Simulation summary

zinc-blende BN, Zr(B) center, Δμi = 0 for all elements, relative to the elemental phases by rev-vdW-DF2 with HSE06 band edges (remark: not converged with the cell's size; not checked against measurements) => defect formation energy with EF halfway between the VBM and CBM 8.79 eV, ground-state defect charge for EF − EV = Eg/2 1 e
zinc-blende InP, Cuᵢ center, Δμi = 0 for all elements, relative to the elemental phases by HSE06 (remark: a lower state may be missing; not checked against measurements) => defect formation energy with EF halfway between the VBM and CBM 0.82 eV, ground-state defect charge for EF − EV = Eg/2 1 e, E_form at the VBM (q = +1) 0.12 eV
rutile SnO2 (P42/mnm), P on Sn's site, with the pure elements as reservoirs by rev-vdW-DF2 with HSE06 band edges (remark: not checked against measurements) => defect formation energy with EF halfway between the VBM and CBM -0.36 eV, ground-state defect charge for EF − EV = Eg/2 1 e
yttrium aluminum nitride (YAl₃N₄) (Cm), Hᵢ center, atomically ordered alloy, each species in equilibrium with its pure elemental phase by rev-vdW-DF2 with HSE06 band edges (remark: a lower state may be missing; not checked against measurements) => defect formation energy with EF halfway between the VBM and CBM -0.27 eV, ground-state defect charge for EF − EV = Eg/2 1 e
zinc-blende InSb (F-43m), La on In's site, with the pure elements as reservoirs by rev-vdW-DF2 with HSE06 band edges (remark: an unsure finite-size correction; not checked against measurements) => defect formation energy with EF halfway between the VBM and CBM -0.70 eV, ground-state defect charge for EF − EV = Eg/2 0.00 e
γ-InSe (R3m), H(Se) center, Wyckoff site 3a, coordination number 3 with In ligands, mean distance 2.65 Å, each chemical potential equal to the energy per atom of the pure element by HSE06 (remark: not checked against measurements) => defect formation energy with EF halfway between the VBM and CBM 2.75 eV, ground-state defect charge for EF − EV = Eg/2 1 e, E_form at the VBM (q = +1) 2.17 eV, E_form at the VBM (q = -1) 3.67 eV
zinc indium gallium oxide (ZnInGaO4) (R3m), indium-site erbium, chemical potentials referenced to the elemental phases by r2SCAN with HSE06 band edges (remark: the guest's 4f shell is frozen; not checked against measurements) => defect formation energy with EF halfway between the VBM and CBM -4.59 eV, ground-state defect charge for EF − EV = Eg/2 0.00 e
lead zirconium titanium oxide (Pb₂ZrTiO₆) (R3m), Ru(Ti) center, Δμi = 0 for all elements, relative to the elemental phases by HSE06 (remark: a hybrid suits this metal reservoir poorly; not checked against measurements) => defect formation energy with EF halfway between the VBM and CBM 6.83 eV, ground-state defect charge for EF − EV = Eg/2 0.00 e, E_form at the VBM (q = +3) 5.19 eV, E_form at the VBM (q = +2) 5.20 eV, E_form at the VBM (q = +1) 5.33 eV, E_form at the VBM (q = 0) 6.83 eV
sellaite (MgF₂), Siᵢ center, Δμi = 0 for all elements, relative to the elemental phases by rev-vdW-DF2 with HSE06 band edges (remark: a lower state may be missing; an unsure finite-size correction; the guest may have taken a host atom's site; not checked against measurements) => defect formation energy with EF halfway between the VBM and CBM 3.92 eV, ground-state defect charge for EF − EV = Eg/2 2 e
zinc-blende ZnTe, Ruᵢ center, Δμi = 0 for all elements, relative to the elemental phases by HSE06 (remark: a lower state may be missing; a hybrid suits this metal reservoir poorly; not checked against measurements) => defect formation energy with EF halfway between the VBM and CBM 2.51 eV, ground-state defect charge for EF − EV = Eg/2 0.00 e, E_form at the VBM (q = +2) 1.45 eV, E_form at the VBM (q = +1) 1.71 eV, E_form at the VBM (q = 0) 2.51 eV, E_form at the VBM (q = -2) 7.05 eV
zeta-Nb₂O₅, Ru(Nb) center, Δμi = 0 for all elements, relative to the elemental phases by r2SCAN with HSE06 band edges (remark: not checked against measurements) => defect formation energy with EF halfway between the VBM and CBM 7.00 eV, ground-state defect charge for EF − EV = Eg/2 0.00 e
rhombohedral MoS₂, Fe(Mo) center, Δμi = 0 for all elements, relative to the elemental phases by r2SCAN+rVV10 with HSE06 band edges (remark: not checked against measurements) => defect formation energy with EF halfway between the VBM and CBM 3.51 eV, ground-state defect charge for EF − EV = Eg/2 -1 e
zinc-blende InAs, Bᵢ center, Δμi = 0 for all elements, relative to the elemental phases by r2SCAN+rVV10 with HSE06 band edges (remark: a lower state may be missing; not checked against measurements) => defect formation energy with EF halfway between the VBM and CBM 3.32 eV, ground-state defect charge for EF − EV = Eg/2 1 e
rock-salt MgO, Zr(Mg) center, Δμi = 0 for all elements, relative to the elemental phases by rev-vdW-DF2 with HSE06 band edges (remark: not checked against measurements) => defect formation energy with EF halfway between the VBM and CBM -0.11 eV, ground-state defect charge for EF − EV = Eg/2 2 e
dysprosium oxide (Dy₂O₃) (Ia3̄), Fᵢ center, Δμi = 0 for all elements, relative to the elemental phases by HSE06 (remark: a lower state may be missing; the guest's 4f shell is frozen; not checked against measurements) => defect formation energy with EF halfway between the VBM and CBM -3.25 eV, ground-state defect charge for EF − EV = Eg/2 -1 e, E_form at the VBM (q = 0) -1.02 eV, E_form at the VBM (q = -1) -0.52 eV
cubic GaP, Niᵢ center, Δμi = 0 for all elements, relative to the elemental phases by rev-vdW-DF2 with HSE06 band edges (remark: a lower state may be missing; not checked against measurements) => defect formation energy with EF halfway between the VBM and CBM 1.33 eV, ground-state defect charge for EF − EV = Eg/2 0.00 e
cubic BAs (F4̄3m), Co(B) center, Δμi = 0 for all elements, relative to the elemental phases by rev-vdW-DF2 with HSE06 band edges (remark: not checked against measurements) => defect formation energy with EF halfway between the VBM and CBM 2.11 eV, ground-state defect charge for EF − EV = Eg/2 0.00 e
CuAu-I Ga₀.₅Al₀.₅As, Zn(Al) center, atomically ordered alloy, each species in equilibrium with its pure elemental phase by rev-vdW-DF2 with HSE06 band edges (remark: not checked against measurements) => defect formation energy with EF halfway between the VBM and CBM 0.68 eV, ground-state defect charge for EF − EV = Eg/2 -1 e
alpha-Ga₂O₃, Pb(Ga) center, Δμi = 0 for all elements, relative to the elemental phases by HSE06 (remark: not checked against measurements) => defect formation energy with EF halfway between the VBM and CBM 3.72 eV, ground-state defect charge for EF − EV = Eg/2 1 e, E_form at the VBM (q = +1) 1.41 eV, E_form at the VBM (q = -1) 8.59 eV
cubic SrTiO₃, Pᵢ center, Δμi = 0 for all elements, relative to the elemental phases by HSE06 (remark: a lower state may be missing; an unsure finite-size correction; not checked against measurements) => defect formation energy with EF halfway between the VBM and CBM -1.27 eV, ground-state defect charge for EF − EV = Eg/2 5 e, E_form at the VBM (q = +5) -9.60 eV
ordered Hf₀.₅Zr₀.₅O₂ (Cmmm), Zn(Zr) center, Δμi = 0 for all elements, relative to the elemental phases by rev-vdW-DF2 with HSE06 band edges (remark: not checked against measurements) => defect formation energy with EF halfway between the VBM and CBM 6.74 eV, ground-state defect charge for EF − EV = Eg/2 -2 e
zirconium oxide (ZrO₂) (Pca2₁), Znᵢ center, Δμi = 0 for all elements, relative to the elemental phases by rev-vdW-DF2 with HSE06 band edges (remark: a lower state may be missing; not checked against measurements) => defect formation energy with EF halfway between the VBM and CBM 2.80 eV, ground-state defect charge for EF − EV = Eg/2 2 e
Si₂CN₄ (Aea2), Clᵢ center, Δμi = 0 for all elements, relative to the elemental phases by HSE06 (remark: a lower state may be missing; not checked against measurements) => defect formation energy with EF halfway between the VBM and CBM 0.97 eV, ground-state defect charge for EF − EV = Eg/2 -1 e, E_form at the VBM (q = +1) 0.89 eV, E_form at the VBM (q = 0) 2.10 eV, E_form at the VBM (q = -1) 3.88 eV
beta-Si₃N₄, Auᵢ center, Δμi = 0 for all elements, relative to the elemental phases by HSE06 (remark: a lower state may be missing; not checked against measurements) => defect formation energy with EF halfway between the VBM and CBM 4.51 eV, ground-state defect charge for EF − EV = Eg/2 1 e, E_form at the VBM (q = +1) 1.63 eV, E_form at the VBM (q = 0) 4.93 eV, E_form at the VBM (q = -1) 8.37 eV
4H-SiC (P63mc), interstitial H, with the pure elements as reservoirs by HSE06 (remark: a lower state may be missing; not checked against measurements) => defect formation energy with EF halfway between the VBM and CBM 2.22 eV, ground-state defect charge for EF − EV = Eg/2 1 e, E_form at the VBM (q = +1) 0.65 eV, E_form at the VBM (q = -1) 4.19 eV
ordered Sc₀.₁₂₅Al₀.₈₇₅N (Cm), Ru(Al) center, ordered-alloy cell, site 2a, N coordination number 4, mean distance to these N atoms 1.91 Å, with elemental reference states as the atomic chemical potentials by r2SCAN with HSE06 band edges (remark: not checked against measurements) => defect formation energy with EF halfway between the VBM and CBM 6.08 eV, ground-state defect charge for EF − EV = Eg/2 1 e
rhombohedral GeTe, Coᵢ center, Δμi = 0 for all elements, relative to the elemental phases by r2SCAN+rVV10 with HSE06 band edges (remark: a lower state may be missing; not checked against measurements) => defect formation energy with EF halfway between the VBM and CBM 1.30 eV, ground-state defect charge for EF − EV = Eg/2 1 e
cubic BP, Coᵢ center, Δμi = 0 for all elements, relative to the elemental phases by HSE06 (remark: a lower state may be missing; a hybrid suits this metal reservoir poorly; not checked against measurements) => defect formation energy with EF halfway between the VBM and CBM 2.98 eV, ground-state defect charge for EF − EV = Eg/2 1 e, E_form at the VBM (q = +1) 2.00 eV, E_form at the VBM (q = 0) 3.17 eV, E_form at the VBM (q = -1) 5.03 eV
hexagonal La₂O₃ (P3̄m1), Ag(La) center, Δμi = 0 for all elements, relative to the elemental phases by HSE06 (remark: a hybrid suits this metal reservoir poorly; not checked against measurements) => defect formation energy with EF halfway between the VBM and CBM 7.84 eV, ground-state defect charge for EF − EV = Eg/2 -2 e, E_form at the VBM (q = +2) 7.31 eV, E_form at the VBM (q = 0) 9.91 eV, E_form at the VBM (q = -2) 13.12 eV, E_form at the VBM (q = -4) 23.03 eV
tetragonal PbTiO₃, Ga(Pb) center, Δμi = 0 for all elements, relative to the elemental phases by r2SCAN with HSE06 band edges (remark: not checked against measurements) => defect formation energy with EF halfway between the VBM and CBM 0.28 eV, ground-state defect charge for EF − EV = Eg/2 1 e
α-Al₂O₃, Si(O) center, Δμi = 0 for all elements, relative to the elemental phases by rev-vdW-DF2 with HSE06 band edges (remark: an unsure finite-size correction; not checked against measurements) => defect formation energy with EF halfway between the VBM and CBM 11.75 eV, ground-state defect charge for EF − EV = Eg/2 4 e
Si2ON2 (Cmc21), interstitial Na, with the pure elements as reservoirs by r2SCAN with HSE06 band edges (remark: a lower state may be missing; not checked against measurements) => defect formation energy with EF halfway between the VBM and CBM -0.62 eV, ground-state defect charge for EF − EV = Eg/2 1 e